Computed values

According to PBE+U, CuPbVF7 [C2] has a largest single-site spin moment (m_max) of 1.910 μB.
According to PBEsol, ordered Ta₀.₂₅Nb₀.₇₅N [C2, #5] (C2 order with 44% unlike pairs) has a crystallographic density Dx of 10.05 g/cm³, an average nearest-neighbor distance of 2.208 Å, an a of 10.49 Å, a unit cell dimension b of 5.079 Å, a unit-cell edge length c of 6.428 Å and a β (conventional cell) of 95.91 deg.
At the PBE+D3(BJ) level, ZnSnO2 [P4mm] (at 2 GPa) shows a mean atomic volume of 15.6 Å³/atom.
At the GW (G₀W₀@PBEsol) level, SrFCl [P4/nmm, #129] (on the lattice of BaFCl) shows a calculated VBM–CBM gap of 7.86 eV.
According to BLYP, Ag₂GaVTe₄ [I4̄, #82] has a total magnetic moment per atom of 0.25 μB/atom.
According to PET-MAD-S 1.6+D3(BJ) (machine-learned potential), ordered BiI₀.₅Br₀.₅ [Cm, #8] (+1.5% shear strain between [100] and [010]) has a total energy per atom referenced to zero strain of 0.304 meV per atom and a τ of 0.170 GPa.
At the PBEsol level, Sn2HfTiO6 [Amm2] shows a lowest Γ-point phonon frequency excluding acoustic modes (imaginary reported as negative) of -99.56 1/cm and a ⟨ε∞⟩ of 6.735.
According to r2SCAN, alpha-molybdenum trioxide (remark: doubtful: it includes the strain energy of another functional's geometry) has a ΔHf of -2.03 eV atom⁻¹. Experiment gives it a formation enthalpy of -757.38 kJ/mol.
According to PBEsol, TiCrN [P3m1, #156] has a crystallographic density Dx of 5.949 g/cm³, an average nearest-neighbor distance of 1.975 Å, an a of 2.887 Å, a unit-cell edge length c of 4.403 Å and an average of the 3 shortest interatomic distances from the Cr site of 1.943 Å.
At the r2SCAN level, potassium hexaiodotellurate (K₂TeI₆) [Fm3̄m, #225] shows a crystallographic density Dx of 4.015 g/cm³, an average nearest-neighbor distance of 3.208 Å, an a of 11.70 Å and an average of the 12 shortest interatomic distances from the K site of 4.135 Å.
According to PBEsol, HfNi₃ [P6₃/mmc, #194] has a mean atomic volume of 12.4 Å³/atom.
According to PBEsol, Rh [Fm-3m] has a density of states within about 0.2 eV of the Fermi energy of 1.286 states/eV per atom, a mean Fermi velocity ⟨vF⟩ of 6.147 10⁵ m/s, a Hill shear modulus of 170.6 GPa, a Young's modulus E in the Hill approximation of 428.2 GPa, an elastic modulus C11 of 461.4 GPa and an elastic modulus C12 of 206.0 GPa. In experiments on it, the shear modulus is 153 GPa, the Young's modulus is 379 GPa (293 K, low reliability), the C11 is 413 GPa (fcc, 300 K) and the C12 is 194 GPa (fcc, 300 K).